* Sc₄Ru₃Ga (Im-3m, No. 229): DFT-r2SCAN net magnetic moment μ 0.00 μB/atom
* LiGeSiN3 (Cc): r²SCAN+rVV10 net magnetic moment μ 0.00 μB/atom
* Cu₂ZnSiSeS₃ (Cm, No. 8): DFT-r2SCAN net magnetic moment μ 0.00 μB/atom
* BaSc₂Te₄ (Pnma, No. 62): r²SCAN+rVV10 net magnetic moment μ 0.00 μB/atom